silicon monotelluride [#164] was studied in r2SCAN+rVV10, where its compression modulus equals 33 GPa.
Ho$_5$ZnIn$_4$ [#123] was studied in r2SCAN, where its crystal density equals 8.98 g/cm^3, its energy above the convex hull of competing phases equals 6 meV/atom and its DOS at E$_F$ equals 0.45 per eV per atom.
Within HSE06+D3, Cu$_2$SnTe$_2$S [#36] is found to have a calculated energy gap of 0.62 eV.
Pd$_{12}$ZnBi$_3$ (114) [#123] was studied in r2SCAN, where its E$_{vac}$ − E$_F$ equals 4.57 eV.
Cu$_{15}$Al$_4$Ge [#123] was studied in r2SCAN, where its enthalpy of formation equals -0.14 eV/atom.
Within r2SCAN, Na$_2$ZnSnS$_4$ (100) [#82] is found to have a r2SCAN E$_{ads}$(H$_2$, molecular) of -0.09 eV.
CuHg$_2$GaS$_4$ [#31] was studied in r2SCANh, where its average volume per atom equals 21.9 Å³/atom.
The (110) surface of SrMnGe2O6 [C2/c] was studied in r2SCAN, where its specific surface energy equals 0.77 J m⁻².
Within HSE06, CaGd$_4$O$_7$ [#12] is found to have a calculated energy gap of 4.07 eV.
PbZr$_2$TiO$_8$ (11-1) [#3] was studied in r2SCAN (remark: with the H2O split), where its adsorption energy E$_{ads}$ of H$_2$O on a surface metal or metalloid cation equals -1.68 eV and its cation-site adsorption energy of H$_2$O relative to that of NH$_3$ equals -0.19 eV.
Within r2SCAN, TiV$_2$C$_2$ (011) [#71] is found to have an E$_{vac}$ − E$_F$ of 3.44 eV.
Within r2SCAN+rVV10, Sc$_4$Ga$_2$N [#139] is found to have an enthalpy of formation of -1.03 eV/atom.
Within an optimally tuned hybrid with spin-orbit coupling, strontium zirconate [#62] is found to have a calculated energy gap of 6.04 eV.
AcRh$_2$In$_2$ [#129] was studied in r2SCAN, where its crystal density equals 9.62 g/cm^3, its energy above the convex hull of competing phases equals 18 meV/atom, its cohesive energy equals 4.49 eV/atom and its DOS at E$_F$ equals 0.46 per eV per atom.
Within r2SCAN, Th$_2$Ir$_6$B (110) [#225] is found to have an E$_{vac}$ − E$_F$ of 4.06 eV.
Within r2SCAN, Cu$_2$CdSnTeS$_3$ [#8] is found to have a crystal density of 5.21 g/cm^3, an energy above the convex hull of competing phases of 39 meV/atom and a cohesive energy of 3.33 eV/atom.
Y$_{16}$Bi$_{15}$MnO$_{48}$ [#1] was studied in HSE06, where its calculated energy gap equals 3.32 eV.
Within r2SCAN, the (123) surface of Y3Ag3Ga8 [Immm] is found to have a specific surface energy of 1.03 J m⁻².
Within r2SCAN, Hf$_2$SnP [#194] is found to have a crystal density of 10.27 g/cm^3, an energy above the convex hull of competing phases of 55 meV/atom, a cohesive energy of 5.73 eV/atom and a DOS at E$_F$ of 0.71 per eV per atom.
A neutral Ga vacancy in Au2Ga2Sb [P63/mmc] (Ga-rich) was studied in r2SCAN, where its defect formation energy equals 0.59 eV.
Within r2SCAN, PdAsS (100) [#198] is found to have an O adsorption energy (r2SCAN) of 1.41 eV, an energy of adsorption of CO (r²SCAN meta-GGA) of -0.34 eV and an E$_{ads}$(O) − E$_{ads}$(CO) (r²SCAN) of 1.749 eV.
Within HSE06, indium oxyfluoride [#70] is found to have a calculated energy gap of 3.11 eV.
Y7Cu16IrO32 [C2] was studied in r2SCAN+U, where its largest atom-resolved magnetic moment equals 0.81 μB and its magnetization equals 0.12 T.
Within r2SCAN, ScHf$_3$Si$_4$ [#6] is found to have a Wulff-averaged surface energy of 1.68 J m⁻², an equilibrium crystal shape (ECS) flatness of 1.07, an elongation ratio of the Wulff shape of 1.11, a sphericity of the equilibrium crystal shape of 0.90 and an energy of formation of a 5 nm nanocrystal of -0.614 eV/atom.